Calculated properties

| crystal | symmetry | system | theory | remark | result |
|---|---|---|---|---|---|
| surface reaction CH3CH2I_ads → CH2CH2I_ads + H_ads on Ru(0001) with 9.8 × 10¹⁴ cm⁻² of preadsorbed O | - | periodic surface cell of 1.02 square nanometres | r2SCAN+rVV10//rev-vdW-DF2 | the same calculation in rev-vdW-DF2 missed its lab check on clean surfaces' barriers; the barrier may be too high, as the path starts above the reactants' lowest state | ETS − EIS, with the adsorbed reactant as initial state 1.17 eV; reverse barrier height, Eb,rev, from products at infinite separation on the surface 0.56 eV |
| bare rutile TiO2(110) | - | C atom (in CH3; bonded to 3 H, and to Ti of the surface) of the adsorbed product of the step InMe3 → InMe2* + Me*, coverage 0.87 per nm² | r2SCAN on r2SCAN+rVV10 geometries | the product may have lower forms | ground-state q_Bader(C) -0.45 e; final-state partial charge on C from Bader analysis, including the charge of the core hole -1.24 e; core-hole-induced increase in the adsorbate's Bader electron count (overestimates CT) 0.41 |
| thermal ALD of Rh on Rh(211) from [RhCl(PF3)2]2, then O3, then H2 | - | doses: 10 Pa for 2 s then 100 Pa for 10 s then 100 Pa for 10 s, with 5 s purges | a mean-field microkinetic model on rev-vdW-DF2 (worse than guessing on published processes) | this model missed its lab check; every site acts as a step edge in the model; by-products leave only because the model's crowding weakens their binding; self-limited growth | net GPC (Rh, 200 °C) 4.5 atoms/nm² |
| heavily doped InAs (F-43m) with 3.12% substitution of In by Ca ([Ca] = 5.6×10²⁰ cm⁻³) | - | neutral dopants in a periodic supercell, lattice constants fixed at the undoped r2SCAN+rVV10 values, without SOC | DFT (r2SCAN) | not checked against measurements | calculated band gap of the pristine host 0.128 eV |
| α-cristobalite SiO2(101) with 4.9 single silanols per nm² | - | reaction Mg-O-H* + LaCp3 → Mg-O-La(C5H5)2* + CpH (next cycle's ligand exchange; following O-H* + MgCp2 → O-Mg(C5H5)* + CpH and then O-Mg(C5H5)* + H2O → O-Mg(OH)* + CpH; the grafted Mg is bonded to two O and one OH of the surface), 1.63 nm² cell | HSE06-D3(BJ)//r2SCAN+rVV10 | the reference surface relaxed to a lower form; the starting fragment isn't quite the equation's | lowest unoccupied energy level of the product slab with respect to vacuum, without any gaseous by-product -1.34 eV |
| the reaction Si2H6* → SiH3SiH2* + H* on Ir(111) precovered with 2.5 Me-amd per nm² | - | 1.61 nm² cell, Me-amd: N,N'-dimethylacetamidinate | optB88-vdW//rev-vdW-DF2 | the same calculation in rev-vdW-DF2 missed its lab check on clean surfaces' barriers; a bond is so stretched that an adsorbate may be little more than its pieces; the saddle is mainly another motion than the bond's breaking; further bonds break past the saddle | reverse barrier height, Eb,rev, from products at infinite separation on the surface 2.24 eV |
| Si2Cl6 on Si-terminated Mo3Si(110) with a preadsorbed PF3 density of 3.0 × 10¹⁴ cm⁻² | - | periodic surface cell of 1.35 square nanometres | r2SCAN+rVV10//rev-vdW-DF2 | the same calculation in rev-vdW-DF2 missed its lab check on clean surfaces | binding energy to the surface (negative if bound) -0.67 eV |
| amorphous In-Ga-Zn-O (In:Ga:Zn = 4:1:1) | - | O atom (bonded to 1 In, 1 Ga and 1 Zn; 2.86 Å from the defect) at interstitial H (charge -1; as H on metal; nearest metals Ga at 1.6 Å, Zn at 1.8 Å, In at 2.5 Å, Zn at 2.7 Å and Ga at 3.1 Å) | DFT (r2SCAN) | not checked against measurements; a learned potential made the glass; usually not the lowest form at this charge; includes a lasting rearrangement of the glass; without the cell's charged background, about 0.2 eV higher per unit of positive charge; with the core hole its sign may differ | initial-state O 1s core-level shift (CLS) from the mean O binding energy in the defect-free film 0.29 eV; ΔEB(O 1s, initial state) with respect to the same site in the defect-free cell 0.00 eV |
| amorphous In-Ga-Zn-O (In:Ga:Zn = 3:2:1) | - | O atom (neighbours In at 2.10 Å (which has 6 O), In at 2.18 Å (6 O), In at 2.19 Å (5 O), In at 2.64 Å (6 O)), non-defective cell, melt-quench realization 8, spectrum broadened by 1 eV, photon energies calibrated using the experimental ZnO peak | LAK with a full core hole on r2SCAN geometries | such values missed their lab check; a learned potential made the glass | onset energy of the oxygen K-edge NEXAFS spectrum at the 0.25 Mb level 531.18 eV; E_centroid (O K-edge XAS, 528–548 eV) 538.19 eV; E_peak (O K-edge XAS, peak 1 of 3) 532.7 eV; O K-edge NEXAFS peak energy (2nd peak out of 3) 536.3 eV; E_peak (O K-edge absorption, peak 3 of 3) 539.9 eV |
| reaction Ta(Cp)* → Ta* + (Cp)* on Si-terminated TaSi2(10-12) precovered with 15.7 Si per nm² | - | periodic surface cell of 1.53 square nanometres | rev-vdW-DF2 | this method missed its lab check on clean surfaces' barriers; the layer has a lower arrangement that the search missed; the layer is metastable; DFT didn't follow the whole path; the clean surface's value is doubtful | ΔETS relative to the clean surface (gas-phase reference for both) 1.00 eV |
| NiCl2(10-14) with a single extra NiCl2 formula unit | - | reaction Ni* + Cl* + HI(g) → NiI* + HCl(g) at the added Ni atom (originally bonded to 4 Cl), in-plane supercell area: 1.44 nm2 | ωB97M-V//r2SCAN+rVV10 | not checked against measurements | reaction energy for uptake of the ligand -0.26 eV |
| Zn2SnO4 (P4122) with Ge on 25% of the Sn sites (3.1×10²¹ cm⁻³) | - | periodic array of neutral dopants, at the undoped r2SCAN lattice, no spin-orbit coupling | TASK on r2SCAN geometries | not checked against measurements | calculated band gap of the pristine host 2.893 eV |
| amorphous ternary oxide containing indium and zinc in a mole ratio of 1 to 1 | - | In atom (neighbours O at 2.07, 2.07, 2.07 and 2.13 Å; nearest metal Zn at 3.22 Å; 2.13 Å from the defect) at an O vacancy (charge +2; the missing O was bonded to 2 In and 2 Zn; nearest metals In at 2.1 Å, In at 2.2 Å, Zn at 2.4 Å, Zn at 2.7 Å and Zn at 3.3 Å) | HSE06 on r2SCAN geometries | such values missed their lab check, which had only other elements; a learned potential made the glass | ¹¹⁵In NQCC (C_Q) -285 MHz; asymmetry ηQ of the quadrupole coupling tensor 0.80 |
| InGaAs2 | - | recoiling As atom, CuAu-ordered zinc blende structure, bonded to 2 Ga and 2 In, 144-atom cell at 0 K, kicked along [1 -0.15 -0.7], 42° from pointing at a bonded neighbour, on a line that passes 1.1 Å from the As atom 4.2 Å ahead, one trajectory after a recoil of 15.7 eV | r2SCAN molecular dynamics | - | closest approach between any gallium atom and any indium atom in the cell 2.57 angstrom; d_min(In–In) reached in the cell 2.64 angstrom |
| the aqueous equilibrium [Hg(H2O)6]²⁺ + C10H12N2O8⁴⁻ ⇌ [Hg(C10H12N2O8)(H2O)]²⁻ + 5 H2O | - | ligand, in any protonation state: ethylenediaminetetraacetate | r2SCAN-D4/SMD//B3LYP-D4 with 12 explicit outer waters | the same calculation in ωB97M-V/SMD missed its lab check; the method's mean absolute error on like measurements is 2.9 log units | binding constant expressed as log10 K at 25 °C 36.8 |
| IGZO (InGaZnO4) | P2/m | vanadium dopant on a Ga site, Ga and Zn ordered in rows, charge 0, spin 1, about Cs symmetry, nucleus: In with 6 O at 2.16 to 2.23 Å, 3.64 Å from the atom with the most spin | DD-PBE0 on HSE06 geometries | the isotropic part lacks core polarization | ¹¹⁵In isotropic hyperfine constant 18.6 MHz; ¹¹⁵In dipolar hyperfine coupling T (A∥ = A_iso + 2T) 0.83 MHz |
| amorphous In-Ga-Zn-O (In:Ga:Zn = 1:3:2) | - | Zn atom (bonded to 5 O; 3.74 Å from the defect) at an O vacancy (charge 0; the missing O was bonded to 2 Ga and 2 Zn; nearest metals Zn at 1.5 Å, Ga at 1.5 Å, Zn at 2.3 Å, Ga at 2.3 Å and Ga at 3.5 Å) | DFT (r2SCAN) | such values missed their lab check; a learned potential made the glass | ⁶⁷Zn C_Q 7.0 MHz; asymmetry ηQ of the quadrupole coupling tensor 0.72 |
| wurtzite AlN | P63mc | interstitial O, net spin 1 μB at charge -1 and 0 μB at charge -2, in a metastable form at charge -1 | hybrid DFT (HSE06) | one charge is never the lowest (negative U); such values missed their lab check | lattice relaxation energy in charge state -1, starting from the relaxed structure of charge state -2 0.98 eV; Huang–Rhys factor in charge state -1, starting from the geometry of charge state -2 20; ħΩ (charge -1, -1/-2 configuration coordinate) 42 meV; lattice relaxation energy in charge state -2, starting from the relaxed structure of charge state -1 1.61 eV; Huang–Rhys factor in charge state -2, starting from the geometry of charge state -1 33; ħΩ (charge -2, -1/-2 configuration coordinate) 45 meV |
| bare Au(111) | - | ordered monolayer of the alkyne C8H6 (R-C≡CH → RCC* + ½ H2, R = phenyl), 4.58 molecules per nm², 2 per cell | BEEF-vdW on rev-vdW-DF2 geometries | not checked against measurements; without the herringbone reconstruction | monolayer formation energy per molecule from the uncoated substrate and the vapor (negative values favorable) 0.29 eV; substrate workfunction (WF) before SAM deposition 5.38 eV |
| zinc telluride (ZnTe) | F-43m | N dopant on a Te site, charge -1, defect conc. 1E20 cm-3, w/o free-carrier scattering | HSE06 (partly with r2SCAN force constants) + T-matrix and Boltzmann transport | the same calculation in r2SCAN missed its lab check on dopants that give free carriers; the defect's scattering is probably a little low | average rate of phonon scattering by defects at 0.5 THz from bond-stiffness changes alone 0.058 ns⁻¹; average rate of phonon scattering by defects at 1 THz from bond-stiffness changes alone 2.1 ns⁻¹; average rate of phonon scattering by defects at 1.5 THz from bond-stiffness changes alone 26 ns⁻¹; average rate of phonon scattering by defects at 2 THz from bond-stiffness changes alone 92 ns⁻¹ |
| AlH3(N(CH3)3) adsorbed on Al/Sc-terminated Al3Sc(111) precovered with 3.4 N(CH3)2 per nm² | - | periodic surface cell of 1.16 square nanometres | rev-vdW-DF2 | this method missed its lab check on clean surfaces; the layer rearranges into a higher form than its reference, and a lower one may exist; an adsorbed state may be short-lived; it may split as it lands | change in adsorbate binding energy from the clean surface (positive = weakened, negative = strengthened) 0.98 eV |
| OH-saturated 4H-SiC(0001), each outermost Si carrying one OH | - | ordered monolayer of the aminosilane C16H21NSi (O-H* + R-SiMe2(NMe2) → O-SiMe2R* + HNMe2, R = biphenyl-4-yl), 1-molecule cell, 2.44 molecules/nm² | rev-vdW-DF2 | this kind of calculation missed its lab check; on the hexagonally stacked one of this polytype's two terraces; such changes were mostly too negative; the uncoated slab has two close forms, which differ in work function | ΔWF upon coating (vacuum-level offset, band bending not included) -0.07 eV |
| rutile germania | - | As dopant on a Ge site complexed with a F dopant on an O site, charge +1, spin 1/2, about Cs symmetry, nucleus: F with 2 Ge at 1.92 to 1.98 Å, part of the defect, 2.25 Å from the atom with the most spin | hybrid DFT (HSE06) | this charge is never the stable one; in a test radical the isotropic part was over 25% off the all-electron value | a_iso(¹⁹F) 515 MHz; anisotropic ¹⁹F hyperfine constant b (A∥ = a + 2b) 93.8 MHz |
| gaseous Rh(iPr-amd)(C2H4) | - | name: (N,N'-diisopropylacetamidinato)(ethylene)rhodium | PBE0-D3(BJ)//ωB97X-D3(BJ) | not checked against measurements | VIE 6.50 eV; adiabatic ionization potential 6.23 eV; vertical EA 0.15 eV; adiabatic electron affinity (AEA) 0.86 eV; anion vertical electron detachment energy (VEDE) 1.51 eV |
| SiO2 on (001) silicon under 1.5% in-plane biaxial compression | - | O atom (bonded to 2 Si at 1.60 to 1.71 Å with an angle of 140°; 3.0 Å from the defect's centre; 1.8 Å into the amorphous SiO2 from the interface) at interstitial O (charge -1; spin moment 1 μB; 4.1 Å into the amorphous SiO2 from the interface) in a stack | PBEsol ΔSCF on HSE06 geometries | atoms' shifts narrowly missed their lab check; one small model of the interface; includes a wider rearrangement of the stack; atoms move off their sites; a lower structure may be missing | final-state term of ΔEB(O 1s) relative to the same atom in the defect-free model -0.85 eV |
| Y-doped wurtzite AlN with Y on 8.33% of cation sites | - | -1% biaxially strained (0001) film, disorder represented by a single Al44Y4N48 SQS, concerted polarization flip through the flat-layered hexagonal structure | HSE06 on r2SCAN+rVV10 geometries | not checked against measurements | activation barrier for ferroelectric switching 476.9 meV per formula unit |
| monoclinic zirconium dioxide | P2_1/c | Nb dopant on a Zr site complexed with F at an interstitial site, charge -2, spin 1, about C1 symmetry, nucleus: Zr with 7 O at 2.08 to 2.25 Å, 3.51 Å from the atom with the most spin | DD-PBE0 on HSE06 geometries | - | atomic spin population (Voronoi partitioning) 0.007 electrons |
| nickel substituting for Cu at the (211) twin boundary in θ-CuAl2 | - | 1.36 solutes per nm² of boundary | RPBE | not checked against measurements; may include another fault beside the boundary | energy of segregation from the same kind of site in bulk CuAl2 to the most stable site (negative if bound) -0.16 eV |
| rhombohedral LAO | R-3c | La monovacancy, spin magnetic moments of 1 and 0 μB in charge states -2 and -3, respectively | hybrid DFT (HSE06) | such energies were too low in their lab check | vertical emission energy for recombination of a conduction band electron with the defect in charge state -2 3.38 eV; vertical optical ionization energy, hole to the valence band, initial charge state -2 2.08 eV |
| bare (10-10)-oriented GaN surface | - | ordered monolayer of the phosphonic acid C11H26NO3P (R-PO(OH)2 → RPO3H* + H*, R = 11-aminoundecyl, H* on a surface anion), 1-molecule cell, 3.04 molecules/nm² | BEEF-vdW on rev-vdW-DF2 geometries | not checked against measurements; protons moved, so the layer isn't quite the equation's product | monolayer formation energy per molecule from the uncoated substrate and the vapor (negative values favorable) -5.51 eV |
| cubic boron arsenide | F-43m | Be dopant on a B site complexed with a B monovacancy, most stable geometry for each charge state | DFT (r2SCAN) | the spin is unsure; not checked against measurements | Ω_rel for q = -1 with EF at the valence-band maximum 2.8 Å^3; relaxation volume at charge -1, Fermi level at the bottom of the conduction band 4.0 Å^3; min. slope of formation energy vs. (001) biaxial tensile strain across orientational variants of the defect, q = -1, EF = VBM -121 meV/%; biaxial strain coefficient of the defect formation energy ((001) plane, tensile positive), highest value over all orientations, charge state -1, Fermi energy at the valence-band edge 127 meV/%; rate of change of the formation energy with uniaxial-stress tensile strain along [110], q = -1, Fermi energy at the valence band edge, lowest value over orientations -63 meV/%; maximum strain derivative of the defect formation energy over orientations, uniaxial tension along [110], charge state -1, Fermi level at the VBM 136 meV/% |
| ferroelectric Pca2_1 HfO2(001) film sandwiched between Ti-terminated TiN(111) electrodes under short-circuit conditions | - | 8 cation planes thick, rock-salt TiN strained to fit the film, abrupt single-domain model, polarization counted from cubic fluorite, with 1/2 O added and 1/2 H added for each outermost cation at its top interface, polarized toward the top interface | r2SCAN+rVV10 | not checked against measurements; includes any change in the interface's reconstruction | energy of OH addition to the stoichiometric interface with respect to O2 and H2 at 0 K, uncorrected -6.62 eV per OH added |